Calculated properties

| formula | space group | system | functional | bulk modulus [GPa] | lab value |
|---|---|---|---|---|---|
| MgCdPCl | Pmm2 | - | GGA-PBE | 30 | - |
| B3 titanium(IV) carbide | - | - | RPBE | 162 | TiC (Fm-3m): bulk modulus 240 GPa |
| Pd3Co3Si2Ge | Pm, #6 | - | MACE-MPA-0 (machine-learned potential) | 181 | - |
| In5AlP6 | P-4m2, #115 | - | GFN1-xTB (tight binding) | 69 | - |
| antifluorite dimagnesium germanide | - | - | PET-OMAD-S (machine-learned potential) | 49 | bulk modulus 54.6 GPa (Voigt average from measured stiffnesses) |
| Li2F | P-3m1 | - | GGA-PBEsol | 34 | - |
| InAlB2N4 | R3m, #160 | - | PET-OMAD-S (machine-learned potential) | 216 | - |
| CdS (cadmium monosulfide) | F-43m, #216 | with the lattice vectors of CdSe | GGA-PBE | 27 | unstrained CdS (greenockite, P63mc): bulk modulus 60.7 GPa (single crystal, 298 K, adiabatic, constant electric field) |
| Sn3Ge3Si2 | Pmm2, #25 | - | GGA-PBEsol | 60 | - |
| Cu | Fm-3m | - | SevenNet-l3i5 (machine-learned potential) | 155 | bulk modulus 137 GPa (300 K) |
| SnGeSi6 | R3m, #160 | - | DFT-LDA | 83 | - |
| RuZr2NbN4 | Cmmm, #65 | - | PET-MAD-S 1.6 (machine-learned potential) | 254 | - |